At the r²SCAN level, wz-ZnO with a cation-site Mg concentration of 16.7% ((0001) thin film under -3% biaxial strain, one quasirandom Zn₄₀Mg₈O₄₈ supercell) (remark: the same calculation in r2SCAN+rVV10 missed its lab check) shows an ε∞ (E ⊥ c) of 3.90 and an extraordinary component of the high-frequency dielectric tensor, E ∥ c of 4.09.
According to r²SCAN, an O atom (bonded to 1 In, 1 Ga and 1 Zn at 1.80 to 2.17 Å) in amorphous In-Ga-Zn oxide (In:Ga:Zn = 3:1:1) (defect-free, quenched sample 4) (remark: such values missed their lab check; a learned potential made the glass) has a ¹⁷O C_Q of 4.79 MHz and a quadrupole asymmetry parameter η of 0.61.
According to r2SCAN+rVV10, wurtzite GaN co-doped with Li (8.33% of cation sites) and Si (16.7% of cation sites) (fully relaxed, single Ga₃₆Si₈Li₄N₄₈ SQS, single domain) (remark: not checked against measurements) has an e33 of 0.80 C/m2, an e31 of -0.38 C/m2, an e15 of -0.28 C/m2 and a substrate-clamped piezoelectric coefficient (e31,f) of -0.57 C/m2.
According to RPBE on r2SCAN geometries, shear displacement of 1/2[110] across the (001) slip plane in TiC (Fm3̄m) (remark: not checked against measurements) has an unstable stacking energy, atoms relaxed only perpendicular to the fault plane of 2800 mJ/m².
At the HSE06 ΔSCF on r2SCAN+rVV10 geometries level, a C atom (bonded to 3 H and In; one of 2 alike) of intact adsorbed InMe3 on amorphous Al₂O₃ bearing 7.2 fluorine atoms per square nanometer (coverage = 0.90/nm2) (remark: not checked against measurements; one small patch, and a learned potential made the glass; the surface is metastable, as it has a lower form; at best metastable, as a reacted form is lower; a bond of the surface opens) shows a C 1s XPS chemical shift vs. gas-phase In(CH3)3 (C bonded to 3 H and In) of 1.35 eV.
At the r²SCAN level, amorphous Ga-Zn-O (Ga:Zn = 1:5) containing one interstitial H₂ molecule (sites beside voids, averaged) (remark: a learned potential made the glass; not checked against measurements) shows a minimum activation energy for one-step splitting of H₂ into one metal-bonded H and one OH group at charge 0 of 0.53 eV and a barrier height of the easiest single hop of H₂ to a new site, charge state 0 of 0.80 eV.
At the HISS level, interstitial O in amorphous In-Ga-Zn oxide (In:Ga:Zn = 1:3:2) (at a site where it rests at charge 0 as a peroxide ion, with O bonded to Ga at 1.87 Å, Zn at 2.13 Å, In at 2.46 Å, and O bonded to In at 2.18 Å, In at 2.26 Å) (remark: a learned potential made the glass; not checked against measurements, and a related check on crystals missed; a single hole may be bound too weakly; one site in one model) shows a charge-state transition level (0/-1) under the CBM of 1.18 eV, a charge-state transition level (-1/-2) under the CBM of 2.09 eV, a charge-state transition level (0/-1) referenced to the VBM of 2.57 eV and a charge-state transition level (-1/-2) referenced to the VBM of 1.66 eV.
According to r2SCAN+rVV10, Be-doped polar orthorhombic HfO₂ (Pca2₁) with Be on 3.12% of cation sites and charge-compensating vacancies on 1.56% of O sites ((001) thin film under -2% biaxial strain, one quasirandom Hf₃₁BeO₆₃ supercell) has a mean Bader net atomic charge on beryllium of 1.76 e, a mean Bader net atomic charge on hafnium of 2.72 e and a mean Bader net atomic charge on oxygen of -1.37 e.
At the optB88-vdW//rev-vdW-DF2 level, the surface dissociation step CH₃CCHCCH* + * → CH₂CCHCCH* + H* on Co/Si-terminated CoSi(100) (remark: not checked against measurements) shows a reaction energy at infinite separation of the adsorbed species of 0.54 eV.
According to LC-ωPBE-D3(BJ)/SMD//B3LYP-D4, the aqueous oxidation of the Si-C bond of Si(OSiH3)3-CH3 (a cluster model of a low-k organosilicate) by H2O2 with F⁻ (multi-step oxidation pathway, 3 extra explicit waters, 1 mol L⁻¹ pre-associated etchant) (remark: this method missed its lab check) has an effective activation Gibbs energy at 25 °C (maximum rise above the lowest preceding minimum, reactants included) of 178.8 kJ mol⁻¹ and a log10(k_Eyring/s⁻¹) per bond at 25 °C with 1 mol/L pre-associated etchant of -18.5.
At the PBEsol on HSE06 geometries level, substitutional Cu on the Zr site in baddeleyite (ZrO₂) (charge 0, spin 1/2, about C1 symmetry, nucleus: Zr with 7 O at 2.08 to 2.18 Å, 2.08 Å from the atom with the most spin) shows an integrated spin magnetization in the atom's Voronoi volume of -0.016 electrons.
At the HSE06 on r2SCAN geometries level, an In atom (bonded to 6 O; 3.64 Å from the defect) at an O vacancy holding one H (charge +1; as H on metal; the missing O was bonded to 1 Ga and 2 Zn; nearest metals Zn at 1.9 Å, Ga at 1.9 Å, Zn at 2.3 Å, Zn at 3.5 Å and In at 3.6 Å) in amorphous In-Ga-Zn oxide (In:Ga:Zn = 1:1:4) (remark: such values missed their lab check, which had only other elements; a learned potential made the glass) shows a QCC C_Q for In-115 of -162 MHz.